Computed values

trigonal BaGe2 (barium digermanide) (space group P-3m1) by r²SCAN → ρλ figure of merit along the worst transport axis 231 ×10⁻¹⁶ Ω m²
orthorhombic Ti8CrBi2 (space group Immm) by r²SCAN → calculated electronic band gap 0.0 eV